Formula	System	Method	Remark	n-type barrier-height shift at the top interface compared with the unmodified one [eV]
short-circuited TiN(111)/Al<sub>0.67</sub>Sc<sub>0.33</sub>N(0001)/TiN(111) capacitor with a wurtzite film and Ti-terminated electrodes	8 cation planes thick, ordered alloy with zigzag chains of the rarer cation, rock-salt TiN strained to fit the film, single domain, with Al in place of the metal of the electrode's first plane at its top interface, polarized toward the top interface	LDA on r2SCAN+rVV10 geometries	not checked against measurements; the electrode is strained by up to 5.6%	-0.18